Calculated properties

With GGA-PBE, we obtain for Mo1 O6 Sr2 Ti1 (I4/m) a density of states within about 0.2 eV of the Fermi level of 0.338 states/eV per atom and a spin polarisation near the Fermi level of 10.72 %.
With GGA-PBE, we obtain for C1 Si3 (P-4m2) a density of states within about 0.2 eV of the Fermi level of 0.139 states/eV per atom.
Calculations on Nb3Au (Pm-3n) (-3% uniaxial strain along [111]) with r²SCAN+rVV10 (remark: doubtful: the average over energy may be far from the value at the Fermi level itself, and can even change the other way) yield a density of states within about 0.2 eV of the Fermi level of 1.354 states/eV per atom.
Calculations on WNiP2 (P-3m1) with GGA-PBE yield a density of states within about 0.2 eV of the Fermi level of 0.238 states/eV per atom.
Calculations on Er1 Ni2 Si2 (I4/mmm) (+3% (100) biaxial strain) with GGA-PBEsol (remark: doubtful: the cells may be in different spin or electronic states, so their differences needn't come from the stated change) yield a density of states within about 0.2 eV of the Fermi level of 1.480 states/eV per atom, a spin polarisation near the Fermi level of -53.23 %, a largest spin moment on one atom of 2.576 μB and an energy relative to the unstrained cell of 6.129 meV/atom.
Calculations on Al1 In1 P1 Sb1 (P3m1) (-2.4% (10-10) biaxial strain) with GGA-PBE yield a density of states within about 0.2 eV of the Fermi level of 0.079 states/eV per atom, an energy relative to the unstrained cell of 10.29 meV/atom and a mean in-plane stress, positive in tension of -2.510 GPa.
With PW91, we obtain for PbGe (F-43m) a density of states within about 0.2 eV of the Fermi level of 0.195 states/eV per atom and a mean Fermi velocity of 7.725 10⁵ m/s.
Calculations on Ni2Cu3 (C2/m) (-3% uniaxial strain along [100]) with r²SCAN (remark: doubtful: the average over energy may be far from the value at the Fermi level itself, and can even change the other way) yield a density of states within about 0.2 eV of the Fermi level of 0.725 states/eV per atom.
Calculations on Ga2 Nb1 Ti1 (Pmmm) (-1.5% (001) biaxial strain) with GGA-PBE yield a density of states within about 0.2 eV of the Fermi level of 0.504 states/eV per atom, a mean Fermi velocity of 4.746 10⁵ m/s, an energy relative to the unstrained cell of 5.666 meV/atom and a mean in-plane stress, positive in tension of -3.965 GPa.
With r²SCAN, we obtain for RuB4 (Pnnm) (at 2 GPa) a density of states within about 0.2 eV of the Fermi level of 0.220 states/eV per atom.
With GGA-PBE, we obtain for Cr1 Hf1 N3 Ti1 (P3m1) (remark: not the ground state) a density of states within about 0.2 eV of the Fermi level of 0.371 states/eV per atom, a spin polarisation near the Fermi level of 1.67 % and a largest spin moment on one atom of 2.067 μB.
With revTPSS, we obtain for C1 N2 Zr3 (Immm) a density of states within about 0.2 eV of the Fermi level of 0.281 states/eV per atom.
Calculations on Al1 La2 Pt1 Si2 (Imm2) with revPBE yield a density of states within about 0.2 eV of the Fermi level of 0.632 states/eV per atom.
With r²SCAN, we obtain for B2 Fe1 Ni1 (Pmn21) (+2% (001) biaxial strain) (remark: doubtful) a density of states within about 0.2 eV of the Fermi level of 0.251 states/eV per atom.
Calculations on Co1 Pd3 (P4/mmm) (P = 16 GPa) with GGA-PBEsol yield a density of states within about 0.2 eV of the Fermi level of 0.916 states/eV per atom, a mean Fermi velocity of 3.945 10⁵ m/s, a spin polarisation near the Fermi level of -47.47 % and a largest spin moment on one atom of 1.951 μB. In the lab, Co1 Pd3 (phase not stated) at ambient pressure shows an ordered moment of 1.92 μB (for Co, neutron diffraction).
Calculations on Co1 Fe1 Ni1 Pd1 (Pmmm) (keeping the FePtPdNi lattice) with GGA-PBEsol yield a density of states within about 0.2 eV of the Fermi level of 0.848 states/eV per atom, a mean Fermi velocity of 2.939 10⁵ m/s, a spin polarisation near the Fermi level of -66.69 % and a largest spin moment on one atom of 2.992 μB.
Calculations on CdSnSb2 (R3m) (+1.5% uniaxial strain along [1-100]) with LDA yield a density of states within about 0.2 eV of the Fermi level of 0.213 states/eV per atom, a mean Fermi velocity of 4.667 10⁵ m/s, an energy relative to the unstrained cell of 0.937 meV/atom and a uniaxial stress, positive in tension of 0.574 GPa.
Calculations on Al1 C2 Mn6 Sn1 (P4/mmm) with LDA yield a density of states within about 0.2 eV of the Fermi level of 0.765 states/eV per atom, a spin polarisation near the Fermi level of -37.36 % and a largest spin moment on one atom of 1.107 μB.
With GGA-PBEsol, we obtain for Co1 Cu1 Ni6 (P4/mmm) (+1.6% [001] uniaxial strain) a density of states within about 0.2 eV of the Fermi level of 1.174 states/eV per atom, a spin polarisation near the Fermi level of -71.88 %, a largest spin moment on one atom of 1.835 μB and an energy relative to the unstrained cell of 1.364 meV/atom.
Calculations on Al1 Ru2 Ta1 (P4/mmm) ([100]–[001] shear strain: +1.5%) with GGA-PBEsol yield a density of states within about 0.2 eV of the Fermi level of 0.228 states/eV per atom, a mean Fermi velocity of 4.902 10⁵ m/s, an energy relative to the unstrained cell of 1.201 meV/atom and a shear stress of 1.769 GPa.
With LDA, we obtain for niobium diselenide (P63/mmc) (keeping the NbS2 lattice) a density of states within about 0.2 eV of the Fermi level of 0.691 states/eV per atom.
Calculations on GePb7 (P-43m) with GGA-PBEsol yield a density of states within about 0.2 eV of the Fermi level of 0.258 states/eV per atom.
With GGA-PBE, we obtain for VNiGeSi (Pm) a density of states within about 0.2 eV of the Fermi level of 0.488 states/eV per atom.
Calculations on Pt5 Si1 Tl1 (P4/mmm) (+2.25% (001) biaxial strain) with AM05 yield a density of states within about 0.2 eV of the Fermi level of 0.565 states/eV per atom.
With RPBE, we obtain for In2 Sn5 (C2/m) (+2% [100] uniaxial strain) a density of states within about 0.2 eV of the Fermi level of 0.507 states/eV per atom.
With GGA-PBEsol, we obtain for Cd1 Ni3 O4 (Pm-3m) (remark: doubtful) a density of states within about 0.2 eV of the Fermi level of 0.609 states/eV per atom.
Calculations on Ba1 Cd4 La1 (F-43m) (+1.5% axial strain along [001] at fixed cross-section) with GGA-PBEsol yield a density of states within about 0.2 eV of the Fermi level of 0.694 states/eV per atom, an energy relative to the unstrained cell of 1.012 meV/atom and a uniaxial stress, positive in tension of 1.116 GPa.
With optB88-vdW, we obtain for MoReS2Se2 (R3m) a density of states within about 0.2 eV of the Fermi level of 0.642 states/eV per atom.
Calculations on C1 Nb2 Si1 (Pmmn) (P = 12 GPa) with r²SCAN yield a density of states within about 0.2 eV of the Fermi level of 0.486 states/eV per atom.
Calculations on fcc silver (+1.2% [110] uniaxial strain) with GGA-PBEsol (remark: doubtful: the differences between the cells may be largely numerical noise or rounding) yield a density of states within about 0.2 eV of the Fermi level of 0.278 states/eV per atom and a mean Fermi velocity of 13.85 10⁵ m/s.
Calculations on LaTi2BiO6 (R32) (+1.6% biaxial strain in the (0001) plane, other dimensions held) with r²SCAN yield a density of states within about 0.2 eV of the Fermi level of 0.390 states/eV per atom.
Calculations on a sheet of Se4 Sn1 V1 (biaxially strained in plane by +0.75%) with GGA-PBE yield a density of states within about 0.2 eV of the Fermi level of 0.498 states/eV per atom, a spin polarisation near the Fermi level of 62.78 %, a largest spin moment on one atom of 0.971 μB, an energy relative to the unstrained cell of 0.831 meV/atom and a mean in-plane stress, positive in tension of 0.538 N/m.